Calculated properties

Task: estimate the r²SCAN shifted to the HSE06 gap + spin-orbit coupling result for SrHAt (P4/nmm, no. 129).
Answer: n⊥c (λ = 589 nm) 2.28 and refractive index along the c axis at 589 nm 2.31

Q: What does r²SCAN shifted to the HSE06 gap + spin-orbit coupling give for CaCoNpO6 (P-31c)?
A: The n⊥c (λ = 589 nm) is 2.49 and the refractive index along the c axis at 589 nm is 2.14.

Task: estimate the r²SCAN shifted to the HSE06 gap result for BaP8 (P-1, no. 2).
Answer: 589 nm refractive index along an indicatrix axis inclined at 21° to a 3.53, principal index of refraction at λ = 589 nm with vibration direction 31° from c 3.81 and n(589 nm) at 24° from the b axis 3.98

Q: What does r²SCAN shifted to the HSE06 gap give for KPbHF6 (P1)?
A: The principal index of refraction at λ = 589 nm with vibration direction 31° from c is 1.46, the 589 nm refractive index along an indicatrix axis inclined at 59° to a is 1.49 and the n(589 nm) at 43° from the b axis is 1.54.

Q: What does r²SCAN+rVV10 shifted to the HSE06 gap give for C13H8BrNOS (P21, no. 4)?
A: The b-axis refractive index at 589 nm is 1.74, the principal index of refraction at λ = 589 nm with vibration direction 26° from c is 1.99 and the 589 nm refractive index along an indicatrix axis inclined at 31° to a is 2.29.

Q: What does r²SCAN+U shifted to the HSE06 gap give for AlW2MoO8 (P2/c, no. 13)?
A: The 589 nm refractive index along an indicatrix axis inclined at 52° to a is 2.33, the b-axis refractive index at 589 nm is 2.46 and the principal index of refraction at λ = 589 nm with vibration direction 23° from c is 2.62.

Q: What does r²SCAN shifted to the HSE06 gap give for CsGdMo2O8 (P2/c, no. 13)?
A: The principal index of refraction at λ = 589 nm with vibration direction 10° from c is 1.99, the 589 nm refractive index along an indicatrix axis inclined at 13° to a is 2.02 and the b-axis refractive index at 589 nm is 2.02.

Task: estimate the r²SCAN+rVV10 shifted to the HSE06 gap result for C9H14ClN3O3 (P21, no. 4).
Answer: 589 nm refractive index along an indicatrix axis inclined at 51° to a 1.57, b-axis refractive index at 589 nm 1.77 and principal index of refraction at λ = 589 nm with vibration direction 36° from c 1.85

Task: estimate the r²SCAN shifted to the HSE06 gap result for NaAg2Be2F7 (R32, no. 155).
Answer: n⊥c (λ = 589 nm) 1.55 and refractive index along the c axis at 589 nm 1.52

Task: estimate the r²SCAN shifted to the HSE06 gap result for potassium silver trifluoride (KAgF3) (Pnma, no. 62).
Answer: refractive index for 589 nm light polarised parallel to the a-axis 2.55, b-axis refractive index at 589 nm 3.26 and refractive index along the c axis at 589 nm 2.45

Task: estimate the r²SCAN+rVV10 shifted to the HSE06 gap result for Tl2BiCuCl6 (I4mm, no. 107).
Answer: n⊥c (λ = 589 nm) 2.49 and refractive index along the c axis at 589 nm 2.47

Q: What does r²SCAN+rVV10 shifted to the HSE06 gap give for Se2Br2 (Aea2)?
A: The refractive index for 589 nm light polarised parallel to the a-axis is 3.12, the b-axis refractive index at 589 nm is 2.61 and the refractive index along the c axis at 589 nm is 2.79.

Task: estimate the r²SCAN+rVV10 shifted to the HSE06 gap result for InSeI (P3m1).
Answer: n⊥c (λ = 589 nm) 2.88 and refractive index along the c axis at 589 nm 2.83

Task: estimate the r²SCAN+rVV10 shifted to the HSE06 gap result for TlLuTe2 (R-3m, no. 166).
Answer: n⊥c (λ = 589 nm) 3.37 and refractive index along the c axis at 589 nm 3.47

Task: estimate the r²SCAN+rVV10 shifted to the HSE06 gap result for C12H14CoLiN10O2 (C2/c).
Answer: b-axis refractive index at 589 nm 1.55, principal index of refraction at λ = 589 nm with vibration direction 55° from c 1.67 and 589 nm refractive index along an indicatrix axis inclined at 31° to a 1.70

Q: What does r²SCAN+rVV10 shifted to the HSE06 gap give for RaAsH (R3m, no. 160)?
A: The n⊥c (λ = 589 nm) is 3.01 and the refractive index along the c axis at 589 nm is 2.72.

Task: estimate the r²SCAN+U shifted to the HSE06 gap result for MnTa3(PO4)6 (P1).
Answer: principal index of refraction at λ = 589 nm with vibration direction 58° from c 1.73, n(589 nm) at 40° from the b axis 1.73 and 589 nm refractive index along an indicatrix axis inclined at 30° to a 1.76

Q: What does r²SCAN shifted to the HSE06 gap + spin-orbit coupling give for Pb2YSbO6 (C2/m, no. 12)?
A: The principal index of refraction at λ = 589 nm with vibration direction 46° from c is 2.38, the b-axis refractive index at 589 nm is 2.39 and the 589 nm refractive index along an indicatrix axis inclined at 11° to a is 2.40.

Task: estimate the r²SCAN+rVV10 shifted to the HSE06 gap result for AgBi2InSe5 (Cmc21, no. 36).
Answer: refractive index for 589 nm light polarised parallel to the a-axis 4.23, b-axis refractive index at 589 nm 4.44 and refractive index along the c axis at 589 nm 4.08

Task: estimate the r²SCAN+rVV10 shifted to the HSE06 gap result for C8H24F6N7NiP (P-1).
Answer: principal index of refraction at λ = 589 nm with vibration direction 9° from c 1.52, n(589 nm) at 19° from the b axis 1.54 and refractive index at 589 nm for light polarized almost perpendicular to the bc plane 1.70

Q: What does r²SCAN shifted to the HSE06 gap give for TlCrTeO6 (P-31c)?
A: The n⊥c (λ = 589 nm) is 2.39 and the refractive index along the c axis at 589 nm is 2.26.

Task: estimate the r²SCAN+rVV10 shifted to the HSE06 gap result for RbAcSnS3 (P21/m, no. 11).
Answer: refractive index at 589 nm for light polarized almost perpendicular to the bc plane 2.22, principal index of refraction at λ = 589 nm with vibration direction 6° from c 2.29 and b-axis refractive index at 589 nm 3.01

Task: estimate the r²SCAN+U shifted to the HSE06 gap result for KVHSe2O7 (P21/m, no. 11).
Answer: principal index of refraction at λ = 589 nm with vibration direction 33° from c 1.75, b-axis refractive index at 589 nm 1.88 and 589 nm refractive index along an indicatrix axis inclined at 40° to a 1.92

Q: What does r²SCAN shifted to the HSE06 gap give for Na3BiCr2S6 (C2/m, no. 12)?
A: The principal refractive index at 589 nm (axis nearly normal to the ab plane) is 2.74, the 589 nm refractive index along an indicatrix axis inclined at 4° to a is 3.10 and the b-axis refractive index at 589 nm is 3.26.